Relaxed structures from a DFT study of interstitial Ca at the perfect screw dislocation in Si (Fd-3m)

They can include metastable forms and reference structures, such as a clean host or a free molecule. Learned potentials proposed many of the starting structures, and made any amorphous part.

The defect in the dipole's cell (CaSi576, charge +2), relaxed in r2SCAN:
577
Lattice="20.3435 -18.8596 1.9249 19.8426 18.8596 -1.9245 0 0 15.3992" pbc="T T T"
Si 28.886 9.829 -0.919
Si 13.282 8.952 -0.71
Si 26.651 9.089 -0.711
Si 13.277 6.598 -0.637
Si 15.504 9.751 -0.567
Si 24.407 13.013 -0.56
Si 17.763 5.867 -0.467
Si 24.435 5.931 -0.521
Si 19.972 9.032 -0.495
Si 22.191 9.843 -0.528
Si 15.506 12.108 -0.543
Si 22.188 12.2 -0.479
Si 17.723 12.913 -0.455
Si 19.98 6.676 -0.45
Si 17.79 3.514 -0.323
Si 17.705 15.268 -0.325
Si 19.911 16.093 -0.291
Si 15.739 0.361 -0.031
Si 39.029 0.365 0.037
Si 19.832 18.443 -0.026
Si 13.572 -0.451 0.05
Si 5.591 0.439 0.093
Si 28.713 0.56 0.078
Si 24.642 -3.513 0.369
Si 13.507 -2.808 0.365
Si 5.479 2.782 0.367
Si 34.515 3.466 0.432
Si 26.861 -2.7 0.478
Si 32.277 2.636 0.522
Si 7.713 3.502 0.611
Si 11.306 -6.01 0.737
Si 11.32 -3.692 0.655
Si 7.705 5.875 0.701
Si 29.114 -6.74 0.795
Si 30.01 6.678 0.9
Si 9.922 6.64 1.042
Si 9.92 9.002 0.955
Si 30.021 9.041 0.957
Si 9.054 -6.672 1.068
Si 31.349 -6.075 1.099
Si 31.341 -3.757 1.113
Si 27.762 6.006 1.194
Si 12.158 9.741 1.177
Si 12.201 2.675 1.346
Si 27.754 3.683 1.252
Si 14.408 5.836 1.335
Si 25.542 9.857 1.259
Si 25.544 12.22 1.315
Si 33.584 -3.119 1.389
Si 6.759 -2.658 1.391
Si 16.631 6.634 1.431
Si 23.323 6.707 1.414
Si 16.626 8.989 1.377
Si 23.317 9.064 1.38
Si 18.845 9.796 1.427
Si 14.379 12.886 1.374
Si 4.542 -3.485 1.511
Si 33.195 -0.883 1.529
Si 25.575 2.792 1.527
Si 14.423 3.48 1.486
Si 21.105 5.899 1.482
Si 18.839 12.15 1.468
Si 21.054 12.962 1.467
Si 10.284 -0.544 1.609
Si 18.919 2.73 1.634
Si 21.13 3.543 1.615
Si 21.027 15.315 1.607
Si 25.572 0.434 1.833
Si 23.388 -0.38 1.923
Si 35.616 0.218 1.901
Si 2.182 0.412 1.92
Si 12.406 0.354 1.885
Si 18.998 0.381 1.902
Si 16.789 -0.433 1.953
Si 6.671 -0.337 2.039
Si 19.143 -16.141 2.2
Si 21.358 -15.313 2.222
Si 21.293 -3.54 2.2
Si 16.839 -2.785 2.185
Si 23.508 -2.725 2.238
Si 21.337 -12.956 2.347
Si 19.095 -6.7 2.341
Si 21.316 -5.895 2.343
Si 14.624 -3.585 2.295
Si 35.659 2.687 2.314
Si 4.356 3.574 2.292
Si 16.876 -12.221 2.394
Si 23.56 -12.152 2.414
Si 16.874 -9.859 2.441
Si 23.565 -9.792 2.439
Si 19.099 -9.058 2.389
Si 14.635 -5.939 2.43
Si 14.649 -13.022 2.505
Si 25.801 -6.627 2.491
Si 28.064 -3.487 2.505
Si 10.153 -2.765 2.521
Si 28.974 0.504 2.487
Si 12.411 -9.077 2.648
Si 25.789 -8.986 2.565
Si 12.418 -6.729 2.648
Si 28.046 -5.864 2.658
Si 8.808 2.865 2.657
Si 31.104 3.513 2.685
Si 31.156 5.88 2.766
Si 8.707 0.562 2.939
Si 28.888 9.844 2.929
Si 30.342 -2.868 3.02
Si 31.017 -0.614 2.978
Ca 33.253 1.366 2.997
Si 11.056 5.842 3.035
Si 32.503 -6.768 3.081
Si 7.932 -5.856 3.054
Si 28.901 2.787 3.069
Si 13.277 8.982 3.148
Si 7.944 -3.489 3.167
Si 11.058 3.477 3.18
Si 13.282 6.622 3.219
Si 26.663 6.718 3.175
Si 26.662 9.078 3.161
Si 24.443 5.927 3.333
Si 15.503 9.765 3.284
Si 22.191 9.835 3.317
Si 15.499 12.121 3.312
Si 24.406 13.002 3.274
Si 34.711 -3.613 3.416
Si 17.758 5.86 3.378
Si 19.977 6.67 3.394
Si 19.971 9.026 3.35
Si 22.187 12.192 3.365
Si 17.715 12.927 3.398
Si 36.921 -2.811 3.538
Si 3.391 -2.718 3.49
Si 15.565 2.693 3.467
Si 17.782 3.505 3.519
Si 24.465 3.572 3.454
Si 17.692 15.284 3.532
Si 22.255 2.762 3.558
Si 19.9 16.101 3.562
Si 26.938 -0.36 3.659
Si 36.827 -0.457 3.801
Si 3.233 -0.38 3.831
Si 15.611 0.352 3.826
Si 22.318 0.413 3.824
Si 39.049 0.376 3.847
Si 19.815 18.45 3.838
Si 13.383 -0.459 3.932
Si 20.122 -0.407 3.851
Si 5.399 0.438 3.907
Si 22.487 -16.098 4.116
Si 17.962 -3.569 4.123
Si 20.176 -2.757 4.095
Si 18.042 -15.356 4.177
Si 24.67 -3.487 4.212
Si 13.493 -2.801 4.212
Si 5.468 2.795 4.216
Si 17.982 -12.991 4.305
Si 24.684 -12.932 4.339
Si 20.216 -12.188 4.284
Si 20.217 -9.826 4.316
Si 22.445 -9.02 4.349
Si 15.76 -6.719 4.342
Si 22.448 -6.659 4.29
Si 17.98 -5.923 4.259
Si 26.908 -2.672 4.316
Si 15.759 -9.076 4.382
Si 24.677 -5.85 4.375
Si 34.437 3.552 4.429
Si 13.534 -12.22 4.469
Si 26.909 -12.149 4.502
Si 13.537 -9.866 4.529
Si 26.913 -9.792 4.508
Si 11.259 -3.517 4.467
Si 7.654 3.686 4.495
Si 11.265 -5.89 4.571
Si 7.667 6.004 4.564
Si 29.142 -9.038 4.745
Si 29.15 -6.674 4.66
Si 31.985 2.894 4.806
Si 30.009 6.679 4.755
Si 9.928 9.027 4.801
Si 30.013 9.041 4.798
Si 9.049 -6.654 4.921
Si 9.92 6.667 4.883
Si 31.391 -5.978 4.973
Si 31.416 -3.635 5.013
Si 31.513 0.459 5.031
Si 27.807 5.868 5.045
Si 12.155 9.784 5.036
Si 27.816 3.48 5.131
Si 25.529 9.877 5.099
Si 6.769 -2.691 5.207
Si 12.212 2.644 5.222
Si 14.409 5.822 5.18
Si 16.629 8.987 5.221
Si 23.314 9.064 5.227
Si 25.53 12.231 5.163
Si 14.377 12.923 5.218
Si 4.549 -3.502 5.345
Si 33.588 -2.764 5.33
Si 14.432 3.461 5.338
Si 21.1 5.9 5.326
Si 16.631 6.629 5.278
Si 23.316 6.706 5.258
Si 18.849 9.797 5.272
Si 18.845 12.154 5.311
Si 21.062 12.967 5.311
Si 25.588 2.77 5.377
Si 21.038 15.324 5.448
Si 8.685 0.532 5.457
Si 18.913 2.728 5.474
Si 21.123 3.546 5.455
Si 25.777 0.427 5.607
Si 6.565 -0.37 5.739
Si 23.521 -0.377 5.732
Si 18.981 0.379 5.719
Si 16.788 -0.438 5.751
Si 33.562 -0.408 5.824
Si 2.182 0.414 5.811
Si 35.751 0.399 5.765
Si 12.299 0.322 5.876
Si 21.31 -3.53 6.048
Si 16.833 -2.786 6.022
Si 19.16 -16.137 6.065
Si 21.374 -15.315 6.064
Si 14.62 -3.589 6.138
Si 23.534 -2.717 6.087
Si 4.354 3.574 6.146
Si 21.35 -12.958 6.194
Si 19.1 -9.05 6.242
Si 19.1 -6.692 6.192
Si 21.324 -5.887 6.192
Si 35.675 2.73 6.197
Si 16.871 -12.21 6.263
Si 23.572 -12.152 6.26
Si 16.873 -9.847 6.295
Si 23.571 -9.793 6.287
Si 25.803 -6.639 6.341
Si 14.635 -5.942 6.27
Si 14.619 -12.955 6.388
Si 25.801 -9.006 6.41
Si 12.408 -6.716 6.449
Si 28.036 -3.463 6.373
Si 8.818 2.754 6.361
Si 12.404 -9.072 6.473
Si 28.033 -5.843 6.517
Si 10.162 -2.878 6.513
Si 31.102 6.023 6.696
Si 10.264 -0.573 6.786
Si 30.987 3.703 6.765
Si 28.883 9.836 6.777
Si 7.915 -5.851 6.909
Si 30.282 -2.783 6.855
Si 11.04 5.842 6.872
Si 32.499 -6.714 6.955
Si 7.913 -3.488 7.043
Si 30.528 -0.44 7.016
Si 11.028 3.475 6.998
Si 26.65 6.724 6.968
Si 13.282 8.964 6.978
Si 26.654 9.077 6.976
Si 13.277 6.606 7.055
Si 15.503 9.765 7.122
Si 15.503 12.125 7.144
Si 24.41 13.013 7.131
Si 28.828 2.811 7.164
Si 17.767 5.862 7.224
Si 24.439 5.921 7.17
Si 19.982 6.675 7.242
Si 19.976 9.031 7.197
Si 22.195 9.842 7.164
Si 22.19 12.2 7.214
Si 17.72 12.929 7.239
Si 34.707 -3.573 7.258
Si 3.41 -2.719 7.328
Si 15.582 2.696 7.321
Si 24.454 3.564 7.296
Si 36.916 -2.779 7.394
Si 22.243 2.761 7.394
Si 17.793 3.51 7.367
Si 17.703 15.286 7.369
Si 19.912 16.101 7.404
Si 22.32 0.409 7.607
Si 13.57 -0.453 7.746
Si 3.362 -0.378 7.684
Si 20.104 -0.405 7.667
Si 26.696 -0.365 7.691
Si 36.841 -0.428 7.67
Si 15.738 0.357 7.662
Si 39.039 0.389 7.708
Si 19.838 18.452 7.655
Si 5.587 0.441 7.785
Si 20.171 -2.752 7.935
Si 32.539 0.369 7.861
Si 22.484 -16.094 7.976
Si 18.044 -15.324 8.018
Si 17.956 -3.559 7.967
Si 20.234 -12.173 8.126
Si 22.446 -6.661 8.14
Si 17.977 -5.913 8.107
Si 24.657 -3.502 8.075
Si 13.506 -2.809 8.062
Si 28.77 0.606 8.1
Si 5.48 2.784 8.063
Si 18.014 -12.972 8.154
Si 24.687 -12.93 8.197
Si 20.227 -9.818 8.163
Si 15.759 -9.06 8.237
Si 22.45 -9.017 8.196
Si 15.755 -6.706 8.193
Si 24.669 -5.86 8.225
Si 26.878 -2.69 8.211
Si 34.529 3.522 8.173
Si 7.713 3.505 8.307
Si 13.515 -12.168 8.369
Si 26.903 -12.129 8.399
Si 13.525 -9.813 8.388
Si 26.91 -9.777 8.384
Si 11.305 -6.01 8.436
Si 11.319 -3.693 8.353
Si 32.319 2.713 8.356
Si 7.707 5.879 8.396
Si 29.15 -6.666 8.508
Si 29.146 -9.033 8.596
Si 9.924 9.007 8.647
Si 9.923 6.644 8.736
Si 29.975 6.773 8.659
Si 30.004 9.11 8.685
Si 9.051 -6.668 8.762
Si 31.365 -5.89 8.835
Si 31.364 -3.508 8.901
Si 27.736 6.05 8.91
Si 12.159 9.75 8.858
Si 25.54 9.859 8.946
Si 12.202 2.673 9.042
Si 27.691 3.735 9.01
Si 14.411 5.83 9.022
Si 25.542 12.222 9.007
Si 6.759 -2.661 9.086
Si 16.635 6.626 9.119
Si 23.321 6.707 9.104
Si 16.633 8.979 9.057
Si 23.317 9.064 9.074
Si 18.848 9.794 9.118
Si 14.387 12.884 9.063
Si 4.541 -3.484 9.204
Si 33.599 -2.798 9.205
Si 14.426 3.475 9.178
Si 21.103 5.899 9.175
Si 18.843 12.15 9.155
Si 21.058 12.962 9.16
Si 10.283 -0.546 9.307
Si 18.915 2.73 9.327
Si 25.534 2.8 9.25
Si 21.125 3.543 9.305
Si 21.03 15.316 9.3
Si 25.504 0.436 9.521
Si 16.788 -0.432 9.643
Si 23.34 -0.382 9.603
Si 2.186 0.415 9.609
Si 12.406 0.352 9.582
Si 18.996 0.381 9.585
Si 33.609 -0.471 9.686
Si 6.664 -0.339 9.734
Si 35.78 0.376 9.664
Si 19.157 -16.12 9.908
Si 21.367 -15.304 9.916
Si 21.286 -3.539 9.897
Si 16.841 -2.782 9.88
Si 23.497 -2.723 9.935
Si 21.347 -12.949 10.044
Si 19.096 -6.692 10.039
Si 21.315 -5.891 10.041
Si 14.626 -3.579 9.993
Si 35.671 2.718 10.024
Si 4.356 3.571 9.99
Si 16.894 -12.196 10.105
Si 23.566 -12.149 10.11
Si 16.883 -9.841 10.143
Si 23.566 -9.791 10.137
Si 19.106 -9.047 10.089
Si 14.638 -5.931 10.131
Si 14.671 -12.981 10.22
Si 25.791 -6.632 10.195
Si 28.04 -3.501 10.246
Si 10.153 -2.766 10.221
Si 25.786 -8.987 10.266
Si 12.409 -9.055 10.364
Si 12.419 -6.713 10.352
Si 28.027 -5.869 10.372
Si 8.806 2.863 10.354
Si 31.139 3.533 10.359
Si 31.146 5.896 10.464
Si 8.701 0.559 10.635
Si 28.767 0.605 10.565
Si 11.054 5.835 10.728
Si 28.876 9.877 10.654
Si 32.511 -6.756 10.758
Si 7.931 -5.855 10.754
Si 30.253 -2.78 10.845
Si 28.885 2.909 10.822
Si 13.283 8.961 10.823
Si 7.943 -3.488 10.864
Si 11.056 3.472 10.876
Si 13.284 6.607 10.906
Si 26.633 6.762 10.881
Si 26.647 9.111 10.865
Si 24.424 5.943 11.037
Si 19.971 9.026 11.046
Si 15.513 9.732 10.967
Si 22.19 9.834 11.014
Si 15.52 12.077 10.977
Si 24.406 13 10.972
Si 34.729 -3.623 11.103
Si 17.758 5.861 11.075
Si 19.977 6.67 11.091
Si 22.186 12.191 11.062
Si 17.725 12.912 11.09
Si 36.934 -2.797 11.239
Si 3.393 -2.72 11.186
Si 15.565 2.695 11.165
Si 17.783 3.505 11.216
Si 24.425 3.589 11.163
Si 17.708 15.267 11.216
Si 22.225 2.768 11.26
Si 19.91 16.094 11.262
Si 26.745 -0.342 11.41
Si 3.223 -0.382 11.53
Si 20.094 -0.405 11.543
Si 36.933 -0.445 11.512
Si 15.617 0.355 11.524
Si 22.277 0.418 11.508
Si 13.388 -0.455 11.631
Si 5.392 0.433 11.607
Si 32.495 0.369 11.594
Si 39.115 0.383 11.56
Si 19.83 18.442 11.558
Si 22.489 -16.097 11.813
Si 17.957 -3.567 11.822
Si 20.168 -2.755 11.792
Si 30.381 -0.567 11.769
Si 18.04 -15.331 11.87
Si 24.637 -3.492 11.92
Si 13.496 -2.797 11.913
Si 5.462 2.789 11.916
Si 18.015 -12.977 12.004
Si 24.683 -12.936 12.037
Si 20.234 -12.174 11.982
Si 20.225 -9.817 12.016
Si 22.447 -9.017 12.048
Si 15.761 -6.714 12.043
Si 22.44 -6.659 11.99
Si 17.98 -5.92 11.959
Si 26.855 -2.673 12.025
Si 34.52 3.503 12.004
Si 15.763 -9.069 12.084
Si 24.662 -5.854 12.076
Si 13.537 -12.212 12.185
Si 26.906 -12.159 12.2
Si 13.541 -9.862 12.234
Si 26.906 -9.805 12.205
Si 11.261 -3.51 12.17
Si 32.304 2.691 12.157
Si 7.649 3.676 12.195
Si 11.265 -5.88 12.277
Si 7.66 5.992 12.263
Si 29.137 -9.062 12.442
Si 29.144 -6.705 12.356
Si 30.007 6.682 12.445
Si 9.922 8.998 12.497
Si 30.016 9.044 12.504
Si 9.044 -6.629 12.635
Si 9.915 6.645 12.581
Si 31.397 -6.046 12.665
Si 31.41 -3.724 12.707
Si 12.163 9.715 12.722
Si 27.77 3.576 12.824
Si 27.781 5.936 12.75
Si 25.52 9.889 12.811
Si 6.769 -2.694 12.909
Si 12.211 2.645 12.922
Si 14.407 5.823 12.88
Si 16.629 8.982 12.922
Si 23.307 9.071 12.932
Si 25.525 12.239 12.87
Si 14.399 12.815 12.888
Si 4.548 -3.503 13.043
Si 33.595 -2.846 13.016
Si 14.433 3.462 13.038
Si 21.093 5.904 13.031
Si 16.633 6.625 12.98
Si 23.307 6.714 12.967
Si 18.85 9.791 12.973
Si 18.847 12.147 13.011
Si 21.064 12.962 13.013
Si 25.558 2.795 13.077
Si 8.683 0.529 13.155
Si 18.905 2.732 13.18
Si 21.112 3.55 13.164
Si 21.041 15.318 13.151
Si 25.633 0.446 13.321
Si 33.679 -0.488 13.358
Si 6.562 -0.372 13.44
Si 23.428 -0.376 13.437
Si 18.981 0.382 13.428
Si 16.789 -0.434 13.457
Si 2.19 0.407 13.528
Si 35.826 0.356 13.463
Si 12.302 0.323 13.577
Si 16.833 -2.783 13.725
Si 19.17 -16.127 13.75
Si 21.378 -15.314 13.764
Si 14.62 -3.587 13.84
Si 21.29 -3.533 13.751
Si 23.504 -2.718 13.79
Si 35.678 2.691 13.846
Si 4.347 3.564 13.85
Si 21.353 -12.959 13.893
Si 19.104 -9.047 13.942
Si 19.097 -6.692 13.894
Si 21.317 -5.888 13.894
Si 16.886 -12.203 13.951
Si 23.571 -12.16 13.961
Si 16.881 -9.846 13.994
Si 23.562 -9.805 13.986
Si 25.779 -6.669 14.036
Si 14.636 -5.94 13.972
Si 14.664 -13 14.066
Si 25.789 -9.03 14.108
Si 27.999 -3.531 14.054
Si 8.816 2.751 14.062
Si 12.406 -9.071 14.176
Si 12.41 -6.715 14.152
Si 28.004 -5.898 14.208
Si 10.163 -2.874 14.216
Si 30.31 -0.604 14.24
Si 31.089 3.504 14.165
Si 31.134 5.873 14.308
Si 30.248 -2.923 14.541
Si 10.265 -0.57 14.486
Si 32.517 -6.808 14.623
Si 7.911 -5.842 14.622
Si 11.038 5.837 14.576
Si 28.871 2.802 14.735
Si 11.026 3.471 14.701
Si 26.645 6.742 14.686
Si 7.913 -3.481 14.75
Si 34.752 -3.713 14.871
Si 3.413 -2.724 15.031
Si 15.58 2.701 15.027
Si 24.448 3.575 15.003
Si 36.925 -2.839 15.085
Si 32.336 0.293 15.132
Si 22.239 2.765 15.102
Si 26.614 -0.387 15.332
Si 22.309 0.414 15.341
Si 36.834 -0.493 15.365
Si 3.368 -0.382 15.396
Si 20.098 -0.404 15.388
Si 20.165 -2.754 15.643
Si 22.478 -16.101 15.679
Si 18.04 -15.338 15.709
Si 17.951 -3.563 15.672
Si 18.012 -12.984 15.846
Si 20.231 -12.18 15.826
Si 22.44 -6.667 15.841
Si 17.972 -5.919 15.809
Si 24.676 -12.944 15.899
Si 20.224 -9.824 15.864
Si 15.754 -9.075 15.933
Si 22.446 -9.023 15.897
Si 15.751 -6.718 15.895
Si 24.663 -5.87 15.922
Si 13.523 -12.219 16.026
Si 26.892 -12.153 16.102
Si 13.525 -9.853 16.079
Si 26.89 -9.809 16.083
Si 29.125 -9.088 16.295
